DFT results

Task: estimate the DFT-PBEsol result for Zr diffusion along the Σ13 (320)[001] symmetric tilt grain boundary in fcc Cu (remark: the same calculation in r2SCAN missed its lab check).
Answer: segregation energy from the Cu lattice interior, most stable bulk site as reference (negative = stable segregation) -1.28 eV